{"compound": "triclinic BaPtS6", "space_group": "P-1", "method": "DFT-HSE06", "calculated VBM–CBM gap [eV]": 2.34}